Simulation summary

Q: What does rVV10 give for HfZrS4 in P2/m (remark: without LO-TO splitting)?
A: The maximum zone-center phonon frequency (no LO-TO splitting) is 325 cm^-1.

Task: estimate the HSE06 result for CoPS in Pmn21 (remark: without LO-TO splitting).
Answer: maximum zone-center phonon frequency (no LO-TO splitting) 504 cm^-1